Within DFT (PBEsol), HfTi2SnO8 (space group P3m1) (remark: doubtful: the cell and its end members may not have kept one structure) is found to have a ΔE<sub>mix</sub> vs. P3m1 HfTi<sub>3</sub>O<sub>8</sub> and P3m1 HfSn<sub>3</sub>O<sub>8</sub> of -15.24 meV per atom.